Calculated properties

Os incorporated on the Hf sublattice in monoclinic HfO2 (space group P21/c, no. 14) (minimum-energy configuration at every charge state) was studied in r²SCAN (remark: not checked against measurements), where its acceptor ionization energy (0/-1) equals 2.86 eV, its pressure coefficient of the (0/-1) transition level relative to the valence band maximum equals 15 meV/GPa and its linear pressure coefficient of E_CBM − ε(0/-1) equals -10 meV/GPa.
Within HSE06-D3(BJ)//r²SCAN+rVV10, the reaction Ru(tmm)(CO)3 → Ru(tmm)(CO)2* + CO (Ru(tmm)(CO)3 = tricarbonyl(trimethylenemethane)ruthenium) at a full inhibitor layer of (dimethylamino)trimethylsilane (bound by SiMe3(NMe2) + H* → SiC3H9* + C2H7N; 3.4 per nm²) on non-crystalline InGaZnO4 with 6.9 surface OH groups per square nanometer (1.16 nm² surface unit cell) (remark: not checked against measurements; a structure isn't fully relaxed; from a constrained structure, not a true saddle; one patch of a glass that a learned potential made; the slab has a lower form) is found to have a saddle-point energy relative to the isolated reactants of 3.34 eV, an activation energy E_a referenced to the adsorbed state of 3.80 eV and a TS energy on the inhibited surface relative to that on the uninhibited surface, each at its best site of 2.62 eV.
H2O adsorbed on a full inhibitor layer of 3-hexyne (bound by hexyne → C6H9* + ½ H2; 2.8 per nm²) on bare (100) face of TiN (1.78 nm² surface unit cell) was studied in r²SCAN+rVV10, where its shortest O–Ti distance between the molecule and the surface (O in the molecule, Ti in the surface) equals 2.18 angstrom and its Bader charge of the adsorbate equals -0.03 e.
a 3-atom Ta cluster on bare θ-TaN(0001), ending in Ta (best structure from the search, no reaction with the substrate) was studied in RPBE (remark: the same calculation in r2SCAN+rVV10 missed its lab check), where its cluster binding energy per atom vs. separated adatoms on the surface (positive = bound) equals 0.58 eV, its reaction energy for cluster(N) → cluster(N−1) + isolated adatom, all adsorbed equals 0.87 eV, its excess energy per atom relative to the bulk metal equals 0.71 eV and its mean adsorption energy per atom relative to free atoms (positive = exothermic) equals 6.76 eV.
the decomposition of surface-bound BHF2 to surface-bound BF2 and hydrogen adatom on Mo(321) was studied in rev-vdW-DF2, where its B-H bond length in the transition state (breaking bond) equals 1.77 angstrom, its abs(ν_imag) at the TS, rigid slab equals 699 cm⁻¹, its transition-state net Bader charge of the adsorbate equals -0.75 e and its zero-point vibrational energy correction to the forward reaction barrier equals -0.08 eV.
Substitutional S complexed with a C interstitial defect in Si-I (charge +1, spin 1/2, about Cs symmetry, nucleus: Si with 1 C at 1.89 Å and 3 Si at 2.35 to 2.43 Å, 1.89 Å from the atom with the most spin) was studied in DD-PBE0 on HSE06 geometries (remark: the isotropic part lacks core polarization), where its ²⁹Si isotropic hyperfine coupling constant equals 18.8 MHz and its ²⁹Si anisotropic hyperfine parameter b (with A∥ = a + 2b) equals 0.99 MHz.
the reaction in which H2PO4⁻ helps water split the Si–N bond of the silicon nitride model fragment Si(OH)3-NH2 in an aqueous medium (with 3 extra explicit water molecules and 1 M etchant, via an associative route) was studied in ωB97M-V/SMD//B3LYP-D4 (remark: this method missed its lab check), where its E_el(reactant complex) − E_el(separated reactants) equals -55.7 kJ mol⁻¹, its electronic energy of TS1 (Si–O bond formation and 2 H transfers) relative to the separated reactants equals -36.9 kJ mol⁻¹, its E_el(adduct intermediate) − E_el(separated reactants) equals -87.3 kJ mol⁻¹, its electronic energy of TS2 (Si-N bond cleavage) relative to the separated reactants equals -69.6 kJ mol⁻¹ and its relative electronic energy of the product complex (separated reactants set to zero) equals -119.7 kJ mol⁻¹.
Within HSE06 on r²SCAN geometries, a Zn atom (bonded to 3 O; 2.47 Å from the defect) at interstitial H (charge +1; as a hydroxyl; nearest metals Zn at 2.4 Å, Zn at 2.5 Å, Zn at 2.5 Å, Zn at 2.6 Å and Ga at 2.8 Å) in amorphous oxide with a metal composition of In:Ga:Zn = 1:3:6 (remark: such values missed their lab check; a learned potential made the glass) is found to have a ⁶⁷Zn quadrupole coupling C_Q (eQV_zz/h) of 51.9 MHz.
dicobalt hexacarbonyl tert-butylacetylene adsorbed on Ru(0001), with a quarter layer of O in hcp hollows (2×2) (non-dissociative adsorption, θ = 0.57 nm⁻²) was studied in r²SCAN+rVV10 (remark: partly dissociated, with a bond stretched by over 18%; at best metastable, as a reacted form is lower in r2SCAN+rVV10; a bond of the surface opens), where its largest change in C-O bond length on adsorption equals 0.159 angstrom.
Pivalic acid adsorbed on non-crystalline SiO2 with 4.1 surface OH groups per square nanometer (1.45 nm² surface unit cell) was studied in transition-state theory on ωB97M-V//r²SCAN+rVV10 (remark: not checked against measurements; one patch of a glass that a learned potential made; the slab has a lower form), where its activation energy of non-dissociative desorption at 250 °C (Arrhenius) equals 1.20 eV, its log10 of the first-order rate constant for molecular desorption in s⁻¹ at 150 °C equals 4.4, its log10 of the first-order rate constant for molecular desorption in s⁻¹ at 250 °C equals 7.1, its log10 of the first-order rate constant for molecular desorption in s⁻¹ at 350 °C equals 8.9 and its log10 of the first-order rate constant for molecular desorption in s⁻¹ at 450 °C equals 10.3.
Yb-doped rocksalt GaN with 8.33% of the cation sites substituted (zero stress, one Ga44Yb4N48 special quasirandom structure (SQS)) was studied in r²SCAN+rVV10 (remark: the same calculation in HSE06 missed its lab check; 4f levels left out), where its calculated band gap E_g (counting any defect levels) equals 1.13 eV.
Within harmonic transition-state theory on r²SCAN+rVV10//rev-vdW-DF2, the reaction Al(CH3)ClF* → AlClF* + CH3* on Al-terminated Al3Ti(110) (remark: the same calculation in rev-vdW-DF2 missed its lab check on barriers) is found to have a log10 of the forward rate constant in s⁻¹ at 200 °C of 8.1, a log10 of the forward rate constant in s⁻¹ at 300 °C of 8.8, a log10 of the forward rate constant in s⁻¹ at 400 °C of 9.3, a log10 of the reverse rate constant in s⁻¹ at 300 °C, per site at unit coverages of 12.5 and a log10 of the fraction of gas-phase collisions with the surface that lead to reaction at 300 °C of 0.0.
Within LAK on r²SCAN geometries, silicon (space group Fd-3m) substitutionally doped with tellurium to 3.9×10²⁰ atoms/cm³ (0.781 atomic percent) (periodically repeated neutral dopants, lattice constants fixed at the undoped r2SCAN values, no SOC) (remark: the same calculation in HSE06 missed its lab check) is found to have a calculated doped-minus-undoped band gap difference using the host-like band edges of -0.086 eV.
Within scalar-relativistic CCSD(T), the isolated neutral S–Co diatomic system (zero of energy at infinitely separated atoms, lowest electronic state obtained) (remark: not checked against measurements) is found to have an interaction energy at a separation of 0.2 Å of 8243.0 eV, an interaction energy at a separation of 0.25 Å of 5187.8 eV, an interaction energy at a separation of 0.3 Å of 3389.4 eV, an interaction energy at a separation of 0.4 Å of 1592.4 eV, an interaction energy at a separation of 0.45 Å of 1136.7 eV and an interaction energy at a separation of 0.5 Å of 836.8 eV.
the gas-phase dissociative ionization e⁻ + iPr → CH3CH + CH3⁺ + 2 e⁻ (parent molecule: isopropyl radical) was studied in B2GP-PLYP-D3(BJ)//ωB97X-D3(BJ) (remark: not checked against measurements; a ground state's spin is unsure), where its thermochemical onset at 0 K equals 13.90 eV.
the isolated neutral He–Sb diatomic system (sign convention: + for a positive Sb end, state: lowest found) was studied in scalar-relativistic r²SCAN, where its μ(R = 1.4 Å) equals -1.25 D, its μ(R = 1.5 Å) equals -1.14 D, its μ(R = 1.6 Å) equals -1.02 D, its μ(R = 1.8 Å) equals -0.79 D, its μ(R = 2 Å) equals -1.43 D and its μ(R = 2.2 Å) equals -1.04 D.
Within HSE06 on r²SCAN+rVV10 geometries, tetragonal (P42/nmc) Hf0.5Zr0.5O2 with Gd on 6.25% of the cation sites, Ti on 3.12% of the cation sites and compensating vacancies on 1.56% of the O sites (stress-free, one quasi-random Zr15Hf14Gd2TiO63 cell) (remark: the same calculation in r2SCAN+rVV10 missed its lab check) is found to have a relative energy with respect to the ferroelectric Pca2_1 phase of 6.9 meV per formula unit.
Within rev-vdW-DF2, Mo_4 supported on β-Si3N4 (10-10) with 4.5 NH2 per nm² and 4.5 NH per nm² (unreacted with the surface) (remark: the same calculation in r2SCAN+rVV10 missed its lab check; may include a change of the surface itself; rests on an intact structure that is metastable against reacting with the surface) is found to have an energy of the heaped or upright form less the flat-lying form of -0.53 eV.
gaseous Ti(SiH3)4 (name: tetrakis(silyl)titanium) was studied in binary-encounter-Bethe (BEB) theory on Hartree-Fock orbitals with an ωB97M-V threshold (remark: not checked against measurements; Hartree-Fock's electronic state may differ from DFT's), where its 10 eV total electron ionisation (EI) cross-section equals 0.644 Å², its 12 eV total electron ionisation (EI) cross-section equals 1.84 Å², its 15 eV total electron ionisation (EI) cross-section equals 5.01 Å², its 20 eV total electron ionisation (EI) cross-section equals 10.7 Å², its 30 eV total electron ionisation (EI) cross-section equals 18.0 Å² and its 50 eV total electron ionisation (EI) cross-section equals 22.2 Å².
A H interstitial defect in beta-SiC (q = +1, without phonon-carrier scattering) was studied in r²SCAN + T-matrix and Boltzmann transport (remark: this method missed its lab check on dopants that give free carriers; the defect's scattering is probably a little low; rough, as an atom is too loosely held to be harmonic; its structure depends on the supercell's size), where its lattice thermal conductivity κ_L (300 K, 1e17 defects/cm³) equals 498 W m-1 K-1, its κ_L at room temperature with 1 × 10¹⁸ defects/cm³ equals 472 W m-1 K-1, its κ_ph (T = 300 K, n_def = 1 × 10¹⁹ cm⁻³) equals 392 W m-1 K-1, its κ_latt(300 K) at a defect concentration of 1×10²⁰ cm⁻³ equals 212 W m-1 K-1 and its phonon thermal conductivity at room temperature and a defect density of 1 × 10²¹ cm⁻³ equals 54.8 W m-1 K-1.
An O atom (bonded to 1 In and 2 Ga; 3.22 Å from the defect) at interstitial H (charge +1; as a hydroxyl; nearest metals Ga at 2.4 Å, Ga at 2.5 Å, Ga at 2.6 Å, Ga at 2.6 Å and In at 2.7 Å) in amorphous oxide with a metal composition of In:Ga:Zn = 1:4:1 was studied in LAK on r²SCAN geometries (remark: such values missed their lab check; a learned potential made the glass), where its NQCC C_Q for ¹⁷O equals 5.05 MHz.
Within r²SCAN, Cu (space group Fm-3m, no. 225) (stretched along [110], otherwise unconstrained) (remark: this method missed its lab check) is found to have an ideal tensile strength (ITS, first local maximum in true stress) of 5.41 GPa and an ideal strength to Young's modulus ratio of 0.034.
The reaction C3H9OSi* + H* → C3H10OSi at a full inhibitor layer of (dimethylamino)trimethylsilane (bound by SiMe3(NMe2) + H* → SiC3H9* + C2H7N; 2.8 per nm²) on Cu2O(100) with 5.6 bridging OH per nm² (a model of copper's native oxide) (1.43 nm² cell) was studied in rev-vdW-DF2//r²SCAN+rVV10 (remark: r2SCAN+rVV10 missed its lab check on layers' densities and losses), where its energy change of reaction, with the products still adsorbed equals 1.84 eV, its reaction energy including product desorption equals 2.76 eV and its by-product desorption energy equals 0.91 eV.
Within r²SCAN+rVV10, one Li atom on free-standing monolayer 1H-MoTe2 with one Te vacancy in the upper face (remark: not checked against measurements) is found to have a crossing barrier from the upper face to the lower face, with the landed adatom as initial state of 2.46 eV and an E_a for penetration of the sheet from below, from the landing site of 1.90 eV.
AlCl3 adsorbed on a bare GaSb(110) slab (non-dissociative adsorption, θ = 0.63 nm⁻²) was studied in r²SCAN+rVV10, where its net charge of the adsorbed species by Bader partitioning equals -0.09 e and its vacuum-level change caused by the adsorbate equals 0.45 eV.
Within HSE06, Pd5TlSe (space group P4/mmm) (r2SCAN structure) is found to have a (ρ₀λ)_a, constant mean free path of 20.5 ×10⁻¹⁶ Ω m², a (ρ₀λ)_c, constant mean free path of 21.9 ×10⁻¹⁶ Ω m² and a constant-mean-free-path ρλ (harmonic mean over the three principal axes) of 20.9 ×10⁻¹⁶ Ω m².
Within r²SCAN, interstitial O in amorphous In-Ga-Zn oxide (In:Ga:Zn = 5:1:3) (at a site where it rests at charge 0 as a peroxide ion, with O bonded to Ga at 1.92 Å, In at 2.46 Å, In at 2.61 Å, and O bonded to Zn at 2.11 Å, In at 2.15 Å) (remark: a learned potential made the glass; not checked against measurements, and a related check on crystals missed; one site in one model) is found to have a charge-state transition level (0/-2) referenced to the VBM of 0.31 eV.
Within B2GP-PLYP-D3(BJ)//ωB97X-D3(BJ), the gas-phase ion-pair formation e⁻ + Zn(NH2) → Zn⁺ + NH2⁻ + e⁻ (remark: not checked against measurements) is found to have a thermochemical onset at 0 K of 9.67 eV.
The etch reaction GaF3(s) + 2 NH3(g) → GaF3(NH3)2(g) of bulk crystalline GaF3 (space group R-3c) was studied in RPBE//r²SCAN+rVV10 (remark: only r2SCAN+rVV10 has a lab check's verdict), where its overall reaction energy per atom removed equals -0.79 eV.
V_N defect in the interface region of Al2SiO5 on GaN(0001) (1.5 Å into the GaN from interface 1, the Ga face, (0001), of GaN against Al2SiO5, total charge +2, reaction: H in the N vacancy → the vacancy + H on a nearby anion) was studied in HISS + transition-state theory with a kT/h prefactor (remark: one path at one site in one model; not checked against measurements), where its log10 k_f (k_f in s⁻¹, ZPE-corrected) at 125 °C equals -17.3, its log10 k_f (k_f in s⁻¹, ZPE-corrected) at 400 °C equals -4.8, its log10(k_reverse [s⁻¹]) at 125 °C, incl. ZPE equals -3.3 and its log10(k_reverse [s⁻¹]) at 400 °C, incl. ZPE equals 3.5.
the gas-phase dissociation InMeF → InMe + F was studied in B2GP-PLYP-D3(BJ)//ωB97X-D3(BJ) (remark: not checked against measurements), where its dissociation energy at 0 K equals 3.60 eV.
Within ωB97M-V//ωB97X-D3(BJ), the gas-phase dissociation NbF5(PH3)⁺ (in loosely held pieces) → NbF5 + PH3⁺ (remark: not checked against measurements; DFT may falsely share the charge between the ion's pieces) is found to have a dissociation energy D_0 of 0.58 eV.